Relaxed structures from a DFT study of these cases:
- tricarbonyl(trimethylenemethane)ruthenium adsorbed on Si0.5Ge0.5(100), with OH on each dimer's Si and H on its Ge, on alternate sides of the row
- the reaction O-H* + Ru(tmm)(CO)3 → O-Ru(CO)3(tmm·H)* (Ru(tmm)(CO)3 = tricarbonyl(trimethylenemethane)ruthenium) on Si0.5Ge0.5(100), with OH on each dimer's Si and H on its Ge, on alternate sides of the row
- the reaction Ge-H* + Ru(tmm)(CO)3 → Ge-Ru(CO)3(tmm·H)* (Ru(tmm)(CO)3 = tricarbonyl(trimethylenemethane)ruthenium) on Si0.5Ge0.5(100), with OH on each dimer's Si and H on its Ge, on alternate sides of the row
- the reaction Ru(tmm)(CO)3 → Ru(tmm)(CO)2* + CO (Ru(tmm)(CO)3 = tricarbonyl(trimethylenemethane)ruthenium) on Si0.5Ge0.5(100), with OH on each dimer's Si and H on its Ge, on alternate sides of the row

They can include metastable forms and reference structures, such as a clean host or a free molecule. Learned potentials proposed many of the starting structures, and made any amorphous part.

A slab (C7Ge28H30O7RuSi28), relaxed in r2SCAN+rVV10 with the first 32 atoms held:
101
Lattice="11.0667 0 0 0 11.0667 0 0 0 32.5" pbc="T T F"
H 3.598 0.842 6.015
H 9.121 0.841 6.006
H 4.704 1.916 6.021
H 10.257 1.954 6.036
H 0.807 3.582 6.037
H 6.372 3.599 6.017
H 1.93 4.685 6.029
H 7.483 4.721 6.046
H 9.133 6.326 6.044
H 3.584 6.371 6
H 4.724 7.488 6.036
H 10.237 7.505 6.044
H 0.831 9.102 6.049
H 6.342 9.119 6.042
H 1.928 10.234 6.017
H 7.467 10.225 6.018
Ge 2.767 0 6.959
Ge 8.3 0 6.959
Si 0 2.767 6.959
Ge 5.533 2.767 6.959
Ge 2.767 5.533 6.959
Si 8.3 5.533 6.959
Si 0 8.3 6.959
Si 5.533 8.3 6.959
Si 1.383 1.383 8.343
Ge 6.917 1.383 8.343
Si 4.15 4.15 8.343
Ge 9.683 4.15 8.343
Si 1.383 6.917 8.343
Si 6.917 6.917 8.343
Ge 4.15 9.683 8.343
Ge 9.683 9.683 8.343
Si 2.724 2.81 9.674
Si 0.046 5.521 9.706
Ge 5.54 5.523 9.723
Ge 2.754 8.274 9.738
Si 8.26 8.306 9.69
Si 5.552 11.05 9.713
Ge 11.061 0.044 9.761
Ge 8.331 2.737 9.786
Ge 4.127 1.395 10.982
Ge 9.663 6.909 11.001
Si 1.391 9.694 11.05
Si 1.363 4.133 11.128
Si 6.936 4.149 11.072
Si 9.709 1.396 11.229
Ge 4.163 6.911 11.21
Ge 6.916 9.677 11.167
Si 2.77 11.057 12.327
Ge 5.539 2.765 12.397
Si 8.284 5.533 12.365
Ge 11.056 8.333 12.389
Si 0.026 2.771 12.565
Ge 2.729 5.489 12.607
Si 5.544 8.302 12.61
Ge 8.337 0.004 12.656
Si 1.458 1.294 13.777
Si 6.979 6.842 13.826
Si 4.084 9.762 13.789
Ge 9.632 4.225 13.868
Ge 1.29 6.965 13.937
Si 9.78 9.631 13.945
Ge 6.829 1.429 13.99
Ge 4.22 4.092 13.958
Si 4.957 0.427 15.112
Ge 3.245 2.178 15.119
Si 6.043 5.109 15.143
Ge 8.795 7.776 15.092
Ge 2.282 8.869 15.091
Si 0.546 10.609 15.069
Ge 7.763 3.346 15.186
Si 10.521 6.033 15.155
H 8.341 8.13 16.514
H 2.706 8.563 16.543
O 0.23 0.039 16.63
H 2.791 2.479 16.562
H 8.182 3.022 16.629
O 5.594 5.543 16.671
O 10.838 5.524 16.695
O 5.259 10.998 16.673
H 0.775 0.773 16.931
H 4.958 10.111 16.894
H 5.851 6.406 17.01
H 7.392 0.324 17.26
H 9.246 0.315 17.311
H 10.997 6.213 17.349
C 8.304 0.298 17.842
O 5.965 8.245 18.097
O 10.604 8.139 18.375
C 6.837 8.786 18.624
C 9.71 8.739 18.775
C 8.262 0.775 19.187
H 6.107 0.598 19.303
Ru 8.242 9.773 19.427
H 10.401 0.561 19.461
C 7.028 0.543 19.871
C 9.44 0.526 19.958
H 6.961 0.775 20.927
H 9.436 0.763 21.015
C 8.157 9.009 21.186
O 8.101 8.588 22.248

A slab (C7Ge28H30O7RuSi28), relaxed in r2SCAN+rVV10 with the first 32 atoms held:
101
Lattice="11.0667 0 0 0 11.0667 0 0 0 32.5" pbc="T T F"
H 3.598 0.842 6.015
H 9.121 0.841 6.006
H 4.704 1.916 6.021
H 10.257 1.954 6.036
H 0.807 3.582 6.037
H 6.372 3.599 6.017
H 1.93 4.685 6.029
H 7.483 4.721 6.046
H 9.133 6.326 6.044
H 3.584 6.371 6
H 4.724 7.488 6.036
H 10.237 7.505 6.044
H 0.831 9.102 6.049
H 6.342 9.119 6.042
H 1.928 10.234 6.017
H 7.467 10.225 6.018
Ge 2.767 0 6.959
Ge 8.3 0 6.959
Si 0 2.767 6.959
Ge 5.533 2.767 6.959
Ge 2.767 5.533 6.959
Si 8.3 5.533 6.959
Si 0 8.3 6.959
Si 5.533 8.3 6.959
Si 1.383 1.383 8.343
Ge 6.917 1.383 8.343
Si 4.15 4.15 8.343
Ge 9.683 4.15 8.343
Si 1.383 6.917 8.343
Si 6.917 6.917 8.343
Ge 4.15 9.683 8.343
Ge 9.683 9.683 8.343
Si 2.724 2.809 9.676
Si 0.051 5.516 9.702
Ge 5.536 5.527 9.722
Ge 2.754 8.274 9.741
Si 8.257 8.306 9.687
Si 5.546 11.054 9.716
Ge 0 0.042 9.76
Ge 8.332 2.738 9.787
Ge 4.119 1.395 10.995
Ge 9.668 6.907 10.984
Si 1.368 4.132 11.133
Si 6.933 4.157 11.067
Si 1.397 9.696 11.057
Si 9.718 1.397 11.224
Ge 4.158 6.908 11.217
Ge 6.905 9.672 11.162
Si 8.29 5.54 12.349
Ge 5.531 2.783 12.396
Ge 11.052 8.326 12.375
Si 2.771 11.052 12.355
Si 0.036 2.769 12.569
Ge 2.725 5.489 12.626
Si 5.534 8.302 12.617
Ge 8.34 11.063 12.629
Si 1.449 1.287 13.807
Si 6.991 6.85 13.81
Si 4.078 9.75 13.824
Ge 6.835 1.424 13.946
Ge 9.647 4.243 13.85
Ge 1.282 6.98 13.942
Si 9.764 9.613 13.916
Ge 4.222 4.096 13.993
Si 5.008 0.403 15.112
Ge 3.27 2.144 15.129
Ge 7.788 3.322 15.148
Si 6.099 5.109 15.12
Ge 8.769 7.793 15.116
Ge 2.256 8.884 15.121
Si 0.488 10.605 15.076
Si 10.498 6.069 15.154
H 8.336 8.155 16.542
H 2.825 2.429 16.587
H 8.201 2.998 16.596
O 5.844 5.75 16.627
H 2.662 8.551 16.568
O 5.347 10.888 16.625
O 0.018 11.06 16.604
O 10.794 5.684 16.737
H 0.651 5.514 16.944
H 0.628 0.564 17.08
O 2.641 5.403 17.074
H 5.815 0.418 17.216
H 5.655 5.163 17.367
C 3.193 4.979 17.984
O 5.887 2.204 18.371
C 5.18 3.004 18.791
H 5.376 6.854 19.164
Ru 4.062 4.344 19.561
H 6.625 5.624 19.708
C 5.601 5.975 19.756
C 2.652 3.145 20.067
H 3.181 6.957 20.291
O 1.813 2.439 20.386
C 4.835 5.707 20.932
C 3.455 6.073 20.853
H 6.102 4.054 21.54
C 5.092 4.444 21.551
H 2.793 5.795 21.663
H 4.468 4.13 22.378

A slab (C7Ge28H30O7RuSi28), relaxed in r2SCAN+rVV10 with the first 32 atoms held:
101
Lattice="11.0667 0 0 0 11.0667 0 0 0 32.5" pbc="T T F"
H 3.598 0.842 6.015
H 9.121 0.841 6.006
H 4.704 1.916 6.021
H 10.257 1.954 6.036
H 0.807 3.582 6.037
H 6.372 3.599 6.017
H 1.93 4.685 6.029
H 7.483 4.721 6.046
H 9.133 6.326 6.044
H 3.584 6.371 6
H 4.724 7.488 6.036
H 10.237 7.505 6.044
H 0.831 9.102 6.049
H 6.342 9.119 6.042
H 1.928 10.234 6.017
H 7.467 10.225 6.018
Ge 2.767 0 6.959
Ge 8.3 0 6.959
Si 0 2.767 6.959
Ge 5.533 2.767 6.959
Ge 2.767 5.533 6.959
Si 8.3 5.533 6.959
Si 0 8.3 6.959
Si 5.533 8.3 6.959
Si 1.383 1.383 8.343
Ge 6.917 1.383 8.343
Si 4.15 4.15 8.343
Ge 9.683 4.15 8.343
Si 1.383 6.917 8.343
Si 6.917 6.917 8.343
Ge 4.15 9.683 8.343
Ge 9.683 9.683 8.343
Si 2.726 2.809 9.677
Si 0.053 5.516 9.701
Ge 5.531 5.532 9.721
Ge 2.753 8.274 9.74
Si 8.258 8.306 9.688
Si 5.544 11.056 9.717
Ge 0.003 0.035 9.763
Ge 8.332 2.737 9.783
Ge 4.117 1.395 11.001
Ge 9.674 6.909 10.984
Si 1.376 4.139 11.133
Si 6.928 4.155 11.055
Si 1.398 9.687 11.066
Si 9.714 1.391 11.217
Ge 4.156 6.915 11.221
Ge 6.902 9.672 11.163
Si 8.284 5.54 12.33
Ge 5.535 2.788 12.395
Ge 11.058 8.313 12.394
Si 2.772 11.046 12.36
Si 0.04 2.763 12.548
Ge 2.727 5.501 12.637
Si 5.529 8.309 12.626
Ge 8.337 11.06 12.628
Si 1.445 1.29 13.795
Ge 9.638 4.226 13.809
Si 6.993 6.845 13.8
Si 4.077 9.758 13.85
Ge 6.829 1.417 13.944
Si 9.77 9.62 13.917
Ge 4.227 4.105 13.992
Ge 1.289 6.98 13.985
Si 4.99 0.435 15.13
Ge 3.253 2.166 15.108
Ge 7.795 3.312 15.134
Si 6.112 5.095 15.117
Si 10.487 6.023 15.138
Ge 8.786 7.784 15.1
Si 0.476 10.63 15.092
Ge 2.246 8.906 15.151
H 2.789 2.472 16.538
H 8.335 8.12 16.534
O 11.054 0.02 16.604
H 8.226 3.003 16.582
H 2.658 8.582 16.595
O 10.753 5.547 16.71
O 5.823 5.602 16.679
O 5.323 10.979 16.664
H 10.543 4.63 16.914
H 6.279 6.414 16.924
H 0.362 0.817 16.991
H 1.866 5.901 17.247
H 5.534 0.595 17.308
H 3.72 5.882 17.258
C 2.79 5.861 17.81
O 0.449 2.749 18.08
O 5.108 2.63 18.277
C 1.335 3.278 18.596
C 4.218 3.224 18.692
C 2.779 6.324 19.16
H 0.626 6.151 19.32
Ru 2.76 4.254 19.378
H 4.923 6.1 19.386
C 1.559 6.086 19.868
C 3.973 6.065 19.903
H 1.516 6.306 20.927
H 3.99 6.289 20.963
C 2.708 3.469 21.129
O 2.671 3.038 22.187

A slab (C7Ge28H30O7RuSi28), relaxed in r2SCAN+rVV10 with the first 32 atoms held:
101
Lattice="11.0667 0 0 0 11.0667 0 0 0 32.5" pbc="T T F"
H 3.598 0.842 6.015
H 9.121 0.841 6.006
H 4.704 1.916 6.021
H 10.257 1.954 6.036
H 0.807 3.582 6.037
H 6.372 3.599 6.017
H 1.93 4.685 6.029
H 7.483 4.721 6.046
H 9.133 6.326 6.044
H 3.584 6.371 6
H 4.724 7.488 6.036
H 10.237 7.505 6.044
H 0.831 9.102 6.049
H 6.342 9.119 6.042
H 1.928 10.234 6.017
H 7.467 10.225 6.018
Ge 2.767 0 6.959
Ge 8.3 0 6.959
Si 0 2.767 6.959
Ge 5.533 2.767 6.959
Ge 2.767 5.533 6.959
Si 8.3 5.533 6.959
Si 0 8.3 6.959
Si 5.533 8.3 6.959
Si 1.383 1.383 8.343
Ge 6.917 1.383 8.343
Si 4.15 4.15 8.343
Ge 9.683 4.15 8.343
Si 1.383 6.917 8.343
Si 6.917 6.917 8.343
Ge 4.15 9.683 8.343
Ge 9.683 9.683 8.343
Si 2.723 2.807 9.671
Si 0.044 5.518 9.703
Ge 5.54 5.532 9.723
Ge 2.756 8.278 9.742
Si 8.254 8.304 9.688
Si 5.547 11.047 9.716
Ge 0.003 0.041 9.763
Ge 8.333 2.738 9.785
Ge 4.112 1.385 10.985
Ge 9.653 6.901 10.992
Si 1.364 4.128 11.123
Si 6.941 4.162 11.065
Si 1.403 9.698 11.065
Si 9.714 1.393 11.224
Ge 4.176 6.929 11.217
Ge 6.902 9.664 11.168
Ge 5.534 2.775 12.362
Si 8.281 5.539 12.378
Ge 11.043 8.328 12.367
Si 2.774 11.058 12.371
Si 0.032 2.764 12.564
Ge 2.734 5.498 12.585
Ge 8.335 11.054 12.63
Si 5.548 8.307 12.655
Si 1.433 1.291 13.813
Ge 6.826 1.427 13.928
Ge 4.214 4.092 13.928
Ge 9.659 4.234 13.859
Si 6.986 6.832 13.871
Ge 1.294 6.972 13.904
Si 9.762 9.608 13.923
Si 4.097 9.778 13.86
Si 4.975 0.493 15.128
Ge 3.23 2.205 15.112
Ge 7.79 3.312 15.137
Si 6.051 5.044 15.124
Ge 8.819 7.759 15.126
Ge 2.244 8.882 15.078
Si 0.486 10.595 15.083
Si 10.557 6.043 15.155
O 5.684 8.381 16.35
H 2.595 8.518 16.529
H 2.82 2.54 16.56
H 8.172 2.967 16.59
H 8.444 8.113 16.575
O 0.043 10.985 16.633
O 5.308 0.083 16.709
O 5.538 5.356 16.676
O 10.877 5.652 16.729
H 0.727 5.593 17.013
H 0.753 0.146 17.242
H 5.644 0.804 17.249
H 6.185 5.714 17.292
C 5.226 8.297 17.394
O 2.507 5.923 18.223
C 3.239 6.735 18.568
O 2.561 10.457 18.817
C 3.262 9.559 18.941
Ru 4.465 8.087 19.131
H 7.017 6.82 19.491
H 6.982 9.256 19.792
C 6.059 6.764 19.997
H 5.714 5.772 20.258
C 6.041 9.154 20.318
C 5.664 7.869 20.818
H 5.678 10.038 20.829
C 4.342 7.785 21.354
H 3.957 6.815 21.642
H 3.941 8.636 21.889

A slab (C7Ge28H30O7RuSi28), relaxed in r2SCAN+rVV10 with the first 32 atoms held:
101
Lattice="11.0667 0 0 0 11.0667 0 0 0 32.5" pbc="T T F"
H 3.598 0.842 6.015
H 9.121 0.841 6.006
H 4.704 1.916 6.021
H 10.257 1.954 6.036
H 0.807 3.582 6.037
H 6.372 3.599 6.017
H 1.93 4.685 6.029
H 7.483 4.721 6.046
H 9.133 6.326 6.044
H 3.584 6.371 6
H 4.724 7.488 6.036
H 10.237 7.505 6.044
H 0.831 9.102 6.049
H 6.342 9.119 6.042
H 1.928 10.234 6.017
H 7.467 10.225 6.018
Ge 2.767 0 6.959
Ge 8.3 0 6.959
Si 0 2.767 6.959
Ge 5.533 2.767 6.959
Ge 2.767 5.533 6.959
Si 8.3 5.533 6.959
Si 0 8.3 6.959
Si 5.533 8.3 6.959
Si 1.383 1.383 8.343
Ge 6.917 1.383 8.343
Si 4.15 4.15 8.343
Ge 9.683 4.15 8.343
Si 1.383 6.917 8.343
Si 6.917 6.917 8.343
Ge 4.15 9.683 8.343
Ge 9.683 9.683 8.343
Si 2.724 2.808 9.678
Si 0.052 5.514 9.702
Ge 5.535 5.53 9.721
Ge 2.753 8.274 9.739
Si 8.257 8.305 9.688
Si 5.544 11.055 9.717
Ge 0.003 0.04 9.762
Ge 8.333 2.738 9.783
Ge 4.114 1.391 11.001
Ge 9.669 6.905 10.984
Si 1.37 4.132 11.136
Si 6.934 4.156 11.059
Si 1.4 9.692 11.061
Si 9.719 1.4 11.221
Ge 4.157 6.912 11.216
Ge 6.903 9.673 11.162
Si 8.291 5.534 12.346
Ge 5.536 2.784 12.388
Ge 11.055 8.319 12.378
Si 2.768 11.047 12.366
Ge 8.338 0.003 12.622
Si 0.04 2.765 12.571
Ge 2.727 5.494 12.626
Si 5.529 8.305 12.62
Si 1.444 1.282 13.817
Ge 9.636 4.225 13.849
Si 6.982 6.84 13.8
Si 4.082 9.753 13.844
Ge 6.835 1.428 13.941
Si 9.767 9.625 13.901
Ge 4.22 4.091 13.979
Ge 1.284 6.977 13.957
Si 5.008 0.424 15.118
Ge 3.267 2.15 15.116
Si 6.084 5.095 15.115
Si 10.484 6.05 15.134
Ge 8.773 7.798 15.082
Ge 2.253 8.886 15.136
Si 0.477 10.603 15.095
Ge 7.782 3.319 15.159
H 8.338 8.138 16.522
H 2.834 2.461 16.556
H 8.204 2.991 16.599
H 2.654 8.539 16.583
O 5.361 10.955 16.645
O 11.014 11.007 16.606
O 5.717 5.615 16.658
O 10.73 5.555 16.703
H 6.218 6.385 16.946
H 0.542 0.399 17.209
H 5.742 0.542 17.241
H 3.498 5.212 17.15
H 1.736 4.67 17.292
H 0.016 6.221 17.3
C 2.644 4.999 17.78
O 5.674 2.545 18.249
C 4.761 3.003 18.773
O 1.39 1.365 18.858
C 2.555 5.657 19.046
C 2.078 2.243 19.132
H 4.672 6.112 19.074
H 0.572 4.872 19.462
Ru 3.181 3.736 19.55
C 3.812 5.886 19.69
C 1.509 5.19 19.904
H 3.819 6.275 20.701
H 1.457 5.566 20.919
C 3.538 3.281 21.379
O 3.753 3.046 22.478

A slab (Ge28H24O4Si28), relaxed in r2SCAN+rVV10 with the first 32 atoms held:
84
Lattice="11.0667 0 0 0 11.0667 0 0 0 32.5" pbc="T T F"
H 3.598 0.842 6.015
H 9.121 0.841 6.006
H 4.704 1.916 6.021
H 10.257 1.954 6.036
H 0.807 3.582 6.037
H 6.372 3.599 6.017
H 1.93 4.685 6.029
H 7.483 4.721 6.046
H 9.133 6.326 6.044
H 3.584 6.371 6
H 4.724 7.488 6.036
H 10.237 7.505 6.044
H 0.831 9.102 6.049
H 6.342 9.119 6.042
H 1.928 10.234 6.017
H 7.467 10.225 6.018
Ge 2.767 0 6.959
Ge 8.3 0 6.959
Si 0 2.767 6.959
Ge 5.533 2.767 6.959
Ge 2.767 5.533 6.959
Si 8.3 5.533 6.959
Si 0 8.3 6.959
Si 5.533 8.3 6.959
Si 1.383 1.383 8.343
Ge 6.917 1.383 8.343
Si 4.15 4.15 8.343
Ge 9.683 4.15 8.343
Si 1.383 6.917 8.343
Si 6.917 6.917 8.343
Ge 4.15 9.683 8.343
Ge 9.683 9.683 8.343
Si 2.723 2.81 9.675
Si 0.047 5.518 9.703
Ge 5.539 5.527 9.72
Ge 2.755 8.274 9.741
Si 8.257 8.305 9.689
Si 5.546 11.051 9.714
Ge -0.001 0.042 9.76
Ge 8.333 2.738 9.787
Ge 4.118 1.392 10.989
Ge 9.663 6.904 10.991
Si 1.366 4.134 11.13
Si 6.935 4.156 11.067
Si 1.396 9.695 11.057
Si 9.716 1.395 11.226
Ge 4.167 6.913 11.214
Ge 6.906 9.672 11.164
Ge 5.536 2.774 12.386
Si 8.285 5.538 12.361
Ge 11.051 8.326 12.377
Si 2.767 11.057 12.351
Si 0.035 2.768 12.568
Ge 2.732 5.492 12.612
Si 5.541 8.302 12.624
Ge 8.336 11.063 12.636
Si 1.453 1.295 13.807
Si 6.984 6.84 13.833
Si 4.088 9.767 13.818
Ge 9.635 4.225 13.855
Ge 1.294 6.979 13.934
Si 9.766 9.613 13.922
Ge 6.839 1.435 13.952
Ge 4.214 4.082 13.964
Si 5.009 0.432 15.114
Ge 3.26 2.16 15.138
Si 6.05 5.09 15.125
Si 10.53 6.028 15.139
Ge 8.799 7.773 15.113
Ge 2.258 8.896 15.105
Si 0.488 10.617 15.075
Ge 7.773 3.333 15.17
H 2.82 2.484 16.58
H 8.184 2.995 16.612
O 5.578 5.55 16.648
H 8.37 8.125 16.551
H 2.667 8.571 16.559
O 5.468 11.036 16.64
O 0.034 11.06 16.608
O 10.864 5.483 16.669
H 0.534 0.704 17.019
H 4.904 10.392 17.076
H 6.214 6.062 17.154
H 0.236 6.096 17.264

A slab (Ge28H24O4Si28), relaxed in r2SCAN+rVV10 with the first 32 atoms held:
84
Lattice="11.0667 0 0 0 11.0667 0 0 0 32.5" pbc="T T F"
H 3.598 0.842 6.015
H 9.121 0.841 6.006
H 4.704 1.916 6.021
H 10.257 1.954 6.036
H 0.807 3.582 6.037
H 6.372 3.599 6.017
H 1.93 4.685 6.029
H 7.483 4.721 6.046
H 9.133 6.326 6.044
H 3.584 6.371 6
H 4.724 7.488 6.036
H 10.237 7.505 6.044
H 0.831 9.102 6.049
H 6.342 9.119 6.042
H 1.928 10.234 6.017
H 7.467 10.225 6.018
Ge 2.767 0 6.959
Ge 8.3 0 6.959
Si 0 2.767 6.959
Ge 5.533 2.767 6.959
Ge 2.767 5.533 6.959
Si 8.3 5.533 6.959
Si 0 8.3 6.959
Si 5.533 8.3 6.959
Si 1.383 1.383 8.343
Ge 6.917 1.383 8.343
Si 4.15 4.15 8.343
Ge 9.683 4.15 8.343
Si 1.383 6.917 8.343
Si 6.917 6.917 8.343
Ge 4.15 9.683 8.343
Ge 9.683 9.683 8.343
Si 2.724 2.808 9.675
Si 0.049 5.515 9.703
Ge 5.536 5.53 9.721
Ge 2.754 8.276 9.742
Si 8.257 8.306 9.688
Si 5.546 11.052 9.715
Ge 0.001 0.04 9.761
Ge 8.334 2.737 9.786
Ge 4.115 1.389 10.992
Ge 9.665 6.905 10.987
Si 1.366 4.131 11.132
Si 6.935 4.157 11.061
Si 1.399 9.697 11.061
Si 9.718 1.394 11.224
Ge 4.162 6.915 11.218
Ge 6.904 9.672 11.165
Ge 5.534 2.779 12.379
Si 8.281 5.541 12.354
Ge 11.055 8.322 12.376
Si 2.767 11.057 12.364
Si 0.039 2.759 12.569
Ge 2.729 5.491 12.615
Si 5.535 8.309 12.628
Ge 8.342 11.06 12.632
Si 1.448 1.288 13.825
Ge 9.645 4.236 13.84
Si 6.986 6.848 13.828
Si 4.081 9.764 13.837
Ge 6.828 1.425 13.939
Ge 1.3 6.985 13.938
Si 9.774 9.614 13.919
Ge 4.215 4.081 13.961
Si 4.991 0.437 15.122
Ge 3.253 2.174 15.146
Ge 7.768 3.339 15.135
Si 6.047 5.103 15.118
Si 10.544 6.039 15.138
Ge 8.8 7.772 15.11
Ge 2.272 8.875 15.138
Si 0.512 10.584 15.096
H 8.364 8.13 16.544
H 2.829 2.519 16.581
H 8.186 3.006 16.589
H 2.671 8.532 16.579
O 5.358 10.931 16.637
O 5.628 5.547 16.659
O 11.009 5.613 16.67
O 0.2 10.969 16.681
H 10.545 0.514 16.845
H 6.003 6.367 16.992
H 10.392 5.085 17.182
H 5.618 0.514 17.295

A slab (C7Ge28H30O7RuSi28), relaxed in r2SCAN+rVV10 with the first 32 atoms held:
101
Lattice="11.0667 0 0 0 11.0667 0 0 0 32.5" pbc="T T F"
H 3.598 0.842 6.015
H 9.121 0.841 6.006
H 4.704 1.916 6.021
H 10.257 1.954 6.036
H 0.807 3.582 6.037
H 6.372 3.599 6.017
H 1.93 4.685 6.029
H 7.483 4.721 6.046
H 9.133 6.326 6.044
H 3.584 6.371 6
H 4.724 7.488 6.036
H 10.237 7.505 6.044
H 0.831 9.102 6.049
H 6.342 9.119 6.042
H 1.928 10.234 6.017
H 7.467 10.225 6.018
Ge 2.767 0 6.959
Ge 8.3 0 6.959
Si 0 2.767 6.959
Ge 5.533 2.767 6.959
Ge 2.767 5.533 6.959
Si 8.3 5.533 6.959
Si 0 8.3 6.959
Si 5.533 8.3 6.959
Si 1.383 1.383 8.343
Ge 6.917 1.383 8.343
Si 4.15 4.15 8.343
Ge 9.683 4.15 8.343
Si 1.383 6.917 8.343
Si 6.917 6.917 8.343
Ge 4.15 9.683 8.343
Ge 9.683 9.683 8.343
Si 2.728 2.807 9.676
Si 0.058 5.507 9.701
Ge 5.533 5.527 9.717
Ge 2.752 8.279 9.747
Si 8.257 8.309 9.681
Si 5.54 11.058 9.718
Ge 0 0.04 9.76
Ge 8.334 2.737 9.79
Ge 4.113 1.395 11.008
Ge 9.671 6.906 10.965
Si 1.376 4.122 11.139
Si 6.919 4.148 11.061
Si 1.399 9.708 11.069
Si 9.727 1.396 11.227
Ge 4.157 6.905 11.215
Ge 6.906 9.677 11.155
Si 8.279 5.545 12.313
Si 2.751 0.013 12.386
Ge 5.525 2.78 12.413
Ge 11.058 8.312 12.364
Ge 8.341 0 12.624
Si 0.06 2.748 12.582
Ge 2.744 5.47 12.63
Si 5.531 8.309 12.603
Ge 9.639 4.238 13.784
Si 6.986 6.848 13.783
Si 4.087 9.767 13.809
Si 1.466 1.304 13.901
Ge 1.299 6.967 13.931
Si 9.774 9.613 13.892
Ge 6.842 1.424 13.958
Ge 4.201 4.059 14.027
Si 5.002 0.425 15.114
Ge 7.797 3.351 15.118
Si 6.078 5.112 15.093
Si 10.5 6.043 15.089
Ge 8.785 7.784 15.072
Ge 2.286 8.858 15.108
Si 0.509 10.547 15.095
Ge 3.253 2.176 15.318
H 8.351 8.116 16.515
H 8.262 3.063 16.555
O 5.742 5.639 16.642
H 2.695 8.513 16.552
O 5.479 10.953 16.62
O 10.805 5.558 16.651
O 0.162 10.819 16.701
H 10.431 4.692 16.849
H 10.412 0.227 16.877
O 10.981 2.636 17.045
H 6.348 6.309 16.973
H 4.928 10.263 17.002
C 1.019 2.587 17.366
H 2.326 5.439 17.4
Ru 2.863 2.553 17.839
C 4.805 2.619 17.846
O 5.942 2.681 17.878
C 2.948 4.827 18.043
H 4.006 5.051 18.009
C 2.848 0.703 18.227
O 2.877 10.662 18.523
H 0.376 5.02 18.745
C 2.352 4.285 19.211
C 0.933 4.608 19.582
C 3.061 3.339 19.977
H 0.411 3.747 20.001
H 4.132 3.428 20.103
H 0.969 5.38 20.355
H 2.541 2.833 20.782

A slab (Ge28H24O4Si28), relaxed in r2SCAN+rVV10 with the first 32 atoms held:
84
Lattice="11.0667 0 0 0 11.0667 0 0 0 32.5" pbc="T T F"
H 3.598 0.842 6.015
H 9.121 0.841 6.005
H 4.704 1.916 6.021
H 10.257 1.954 6.036
H 0.807 3.582 6.037
H 6.372 3.599 6.017
H 1.93 4.685 6.029
H 7.483 4.721 6.046
H 9.133 6.326 6.044
H 3.584 6.371 6
H 4.724 7.489 6.036
H 10.237 7.505 6.044
H 0.831 9.102 6.049
H 6.342 9.119 6.042
H 1.928 10.234 6.017
H 7.467 10.225 6.018
Ge 2.767 0 6.959
Ge 8.3 0 6.959
Si 0 2.767 6.959
Ge 5.533 2.767 6.959
Ge 2.767 5.533 6.959
Si 8.3 5.533 6.959
Si 0 8.3 6.959
Si 5.533 8.3 6.959
Si 1.383 1.383 8.343
Ge 6.917 1.383 8.343
Si 4.15 4.15 8.343
Ge 9.683 4.15 8.343
Si 1.383 6.917 8.343
Si 6.917 6.917 8.343
Ge 4.15 9.683 8.343
Ge 9.683 9.683 8.343
Si 2.722 2.809 9.675
Si 0.047 5.516 9.702
Ge 5.538 5.529 9.721
Ge 2.756 8.275 9.741
Si 8.257 8.305 9.689
Si 5.547 11.051 9.715
Ge 0.001 0.042 9.76
Ge 8.334 2.738 9.786
Ge 4.116 1.389 10.988
Ge 9.662 6.903 10.991
Si 1.364 4.132 11.13
Si 6.936 4.158 11.064
Si 1.398 9.696 11.058
Si 9.718 1.396 11.225
Ge 4.165 6.914 11.216
Ge 6.906 9.671 11.166
Ge 5.531 2.779 12.377
Si 8.283 5.538 12.364
Ge 11.051 8.327 12.372
Si 2.77 11.054 12.358
Si 0.036 2.766 12.572
Ge 2.729 5.491 12.608
Si 5.54 8.302 12.629
Ge 8.34 11.063 12.633
Si 1.454 1.293 13.813
Si 6.986 6.842 13.84
Si 4.085 9.761 13.832
Ge 6.83 1.432 13.938
Ge 9.636 4.227 13.859
Ge 1.289 6.978 13.927
Si 9.768 9.612 13.918
Ge 4.219 4.091 13.959
Si 5 0.431 15.114
Ge 3.263 2.171 15.133
Si 6.067 5.083 15.133
Si 10.528 6.035 15.141
Ge 8.797 7.78 15.119
Ge 2.256 8.884 15.112
Si 0.489 10.609 15.076
Ge 7.773 3.321 15.166
H 2.826 2.492 16.577
H 8.173 2.979 16.611
H 8.373 8.144 16.552
H 2.655 8.54 16.562
O 5.358 10.933 16.634
O 0.017 11.045 16.607
O 5.748 5.49 16.71
O 10.879 5.492 16.668
H 5.317 6.336 16.857
H 0.58 0.607 17.067
H 5.892 0.437 17.193
H 0.096 6.15 17.308
